r2SCAN run on LiH (Fm-3m), Ni substituting for Li, 6.25% Ni (remark: doubtful) finished: lattice constant a = 3.953 Å, change in volume per atom = -2.547 %
PBEsol run on Al, (001) film, about 10 Å thick finished: lattice constant a = 2.839 Å, mean distance to the nearest neighbour = 2.834 Å, height between the outermost atoms = 8.074 Å
PBEsol run on TaSi2, (0001) film, about 9 Å thick finished: lattice constant a = 4.769 Å, lattice constant b = 8.261 Å, mean distance to the nearest neighbour = 2.578 Å, height between the outermost atoms = 6.717 Å
rev-vdW-DF2 run on ordered W₀.₅Mo₀.₅Te₂ (P-6m2, #187), Cl-for-Te substitution (next to 3 Mo), 1 out of 16 finished: lattice constant a = 3.509 Å, lattice constant c = 14.10 Å, mean distance from the doped site to its 3 nearest neighbours = 2.486 Å, change in volume per atom = -1.245 %
PBE+D3(BJ) run on W2S3Te (P-3m1), In substituting for W (next to 6 S), 25% In finished: lattice constant a = 3.315 Å, lattice constant c = 25.18 Å, mean distance from the doped site to its 6 nearest neighbours = 2.584 Å, change in volume per atom = 5.190 %
PBEsol run on ordered SrS₀.₂₅Se₀.₇₅ (R-3m, #166), Cl-for-S substitution, 1 out of 4 finished: lattice constant a = 4.343 Å, lattice constant c = 42.46 Å, mean distance from the doped site to its 6 nearest neighbours = 3.114 Å, change in volume per atom = -0.361 %
PBE run on PdSe2 (Pa-3), Co substituting for Pd, 1 in 8 finished: lattice constant a = 6.214 Å, mean distance from the doped site to its 6 nearest neighbours = 2.439 Å, change in volume per atom = -2.568 %
PBEsol run on CdHg3SeTe3 (R3m) finished: lattice constant a = 9.069 Å, lattice constant c = 11.14 Å, density = 7.381 g/cm³, mean distance to the nearest neighbour = 2.730 Å, mean distance from Se to its 4 nearest neighbours = 2.694 Å
PBE run on NaFeN (sodium iron nitride) (Cmc2₁, #36), ε_biaxial = -1%, strain plane (10-10) in the ordered-cell basis finished: lattice constant a = 2.978 Å, lattice constant b = 5.243 Å, lattice constant c = 9.773 Å
r2SCAN run on Ge₂SiC₃ (Cm, #8), In-for-Ge substitution (3-fold site), 1 out of 12 finished: lattice constant a = 10.56 Å, lattice constant b = 3.179 Å, lattice constant c = 4.697 Å, mean distance from the doped site to its 3 nearest neighbours = 2.212 Å, change in volume per atom = 1.560 %
rev-vdW-DF2 run on WMoS₂Te₂ (P3m1, #156), vanadium-for-W substitution, 1 out of 4 finished: lattice constant a = 3.359 Å, lattice constant c = 13.14 Å, mean distance from the doped site to its 6 nearest neighbours = 2.533 Å, change in volume per atom = -0.446 %
PBEsol run on zinc-blende InN finished: lattice constant a = 4.978 Å; vs expt.: a = 4.98 Å (3C, 298 K)
PBE run on SiCO4 (C2221) finished: lattice constant a = 6.342 Å, lattice constant b = 6.345 Å, lattice constant c = 6.313 Å
PBE+D3(BJ) run on SnReS₃Se (P3m1, #156), Ta-for-Sn substitution, 1 out of 4 finished: lattice constant a = 3.419 Å, lattice constant c = 12.01 Å, mean distance from the doped site to its 6 nearest neighbours = 2.511 Å, change in volume per atom = -0.010 %
PBE+D3(BJ) run on NbWS2Se2 (P-6m2), I substituting for S, 1 in 8 finished: lattice constant a = 3.297 Å, lattice constant c = 12.47 Å, mean distance from the doped site to its 3 nearest neighbours = 2.765 Å, change in volume per atom = 1.779 %
PBEsol run on Cd2Hg5Te7 (R3m), In substituting for Hg (site 3 of 5), 20% In finished: lattice constant a = 4.653 Å, mean distance from the doped site to its 4 nearest neighbours = 2.885 Å, change in volume per atom = 2.352 %